At the r²SCAN level, Co₃C₂ in P3̄m1 shows a formation energy per atom of 0.04 eV atom⁻¹.
According to r2SCAN+rVV10, NbTaGe₂As₆ in R3̄m has a formation energy per atom of -0.10 eV atom⁻¹.